Simulation summary

Within DFT-r2SCAN, C11b Cr2Al in I4/mmm, no. 139 is found to have a density of states N(E) averaged over approximately E_F ± 0.4 eV of 0.710 states/eV per atom, a G_Hill of 114.8 GPa, an elastic tensor component C11 of 376.2 GPa, an elastic tensor component C12 of 123.0 GPa, an elastic tensor component C13 of 126.7 GPa and an elastic tensor component C33 of 303.4 GPa. Rh2PtAl4 in R-3m, no. 166 was studied in MS2, where its density of states N(E) averaged over approximately E_F ± 0.4 eV equals 0.285 states/eV per atom. Within DFT-HSE06, tetragonal Mo2B in I4/mcm is found to have a density of states N(E) averaged over approximately E_F ± 0.4 eV of 0.481 states/eV per atom. Mn2Co4SiGe in P4/mmm, no. 123 (1 + 1 superlattice) was studied in DFT-HSE06, where its density of states N(E) averaged over approximately E_F ± 0.4 eV equals 0.299 states/eV per atom, its near-E_F spin polarization equals 14.55 % and its largest single-site spin moment (m_max) equals 3.558 μ_B. Within revTPSS, RuBC in P21/m, no. 11 (2 + 2 superlattice) is found to have a density of states N(E) averaged over approximately E_F ± 0.4 eV of 0.416 states/eV per atom. Within DFT-HSE06, hafnium(IV) telluride (HfTe2) in P63mc, no. 186 is found to have a density of states N(E) averaged over approximately E_F ± 0.4 eV of 0.200 states/eV per atom. Ba2Pt2InSnGe4 in P4mm, no. 99 (2 + 2 superlattice) was studied in DFT-HSE06, where its density of states N(E) averaged over approximately E_F ± 0.4 eV equals 0.298 states/eV per atom. V4AlInC2 in P-6m2, no. 187 (1 + 1 superlattice) was studied in DFT-PBEsol, where its density of states N(E) averaged over approximately E_F ± 0.4 eV equals 0.604 states/eV per atom. Ti4Fe3Ir in P4/mmm, no. 123 was studied in DFT-PBEsol, where its density of states N(E) averaged over approximately E_F ± 0.4 eV equals 0.740 states/eV per atom, its near-E_F spin polarization equals 26.13 %, its largest single-site spin moment (m_max) equals 0.485 μ_B, its MCA energy (positive for easy-axis anisotropy) equals 0.001 meV per atom, its magnetocrystalline anisotropy energy density (positive for an easy axis) equals 0.007 MJ/m³ and its μ_orb of the most magnetic element equals 0.007 μ_B. FePd2Cu in P4/mmm was studied in DFT-r2SCAN, where its density of states N(E) averaged over approximately E_F ± 0.4 eV equals 0.561 states/eV per atom, its near-E_F spin polarization equals -54.30 % and its largest single-site spin moment (m_max) equals 3.421 μ_B. Within r2SCAN+rVV10, Zr6FeSe2 in P-62m is found to have a density of states N(E) averaged over approximately E_F ± 0.4 eV of 0.745 states/eV per atom. Within DFT-HSE06, BaSrNi2Zn2Si2Ge2 in P2, no. 3 (2 + 2 superlattice) is found to have a density of states N(E) averaged over approximately E_F ± 0.4 eV of 0.348 states/eV per atom. Within r2SCAN+D4, BaCuSi2 in Cmcm, no. 63 is found to have a density of states N(E) averaged over approximately E_F ± 0.4 eV of 0.408 states/eV per atom. NaPoS2 in I41/amd was studied in mTASK, where its density of states N(E) averaged over approximately E_F ± 0.4 eV equals 0.187 states/eV per atom. BaLaLuO2 in P4/mmm (1 + 1 superlattice) was studied in BLYP, where its density of states N(E) averaged over approximately E_F ± 0.4 eV equals 0.726 states/eV per atom. TiS in P63/mmc was studied in DFT-PBEsol, where its density of states N(E) averaged over approximately E_F ± 0.4 eV equals 0.554 states/eV per atom. TaRh2Ni in Amm2, no. 38 was studied in WC (remark: doubtful: the average over energy may be far from the value at the Fermi level itself, and can even change the other way), where its density of states N(E) averaged over approximately E_F ± 0.4 eV equals 0.713 states/eV per atom. Within DFT-r2SCAN, AgPtCu2 in P2/m, no. 10 (1 + 1 superlattice) is found to have a density of states N(E) averaged over approximately E_F ± 0.4 eV of 0.342 states/eV per atom. Ta6FeRu in C2/m (2 + 2 superlattice) was studied in DFT-r2SCAN, where its density of states N(E) averaged over approximately E_F ± 0.4 eV equals 0.638 states/eV per atom. Nb3Tl in Pm-3n was studied in DFT (LDA), where its density of states N(E) averaged over approximately E_F ± 0.4 eV equals 1.352 states/eV per atom. Within optPBE-vdW, RhPb2 in Cmce, no. 64 is found to have a density of states N(E) averaged over approximately E_F ± 0.4 eV of 0.519 states/eV per atom. HfNi4Hg in F-43m was studied in DFT-r2SCAN, where its density of states N(E) averaged over approximately E_F ± 0.4 eV equals 0.687 states/eV per atom. Within DFT-HSE06, Mg2Y3Zn in P-3m1, no. 164 is found to have a density of states N(E) averaged over approximately E_F ± 0.4 eV of 0.742 states/eV per atom. Within DFT (LDA), ScSe in P63/mmc is found to have a density of states N(E) averaged over approximately E_F ± 0.4 eV of 0.533 states/eV per atom.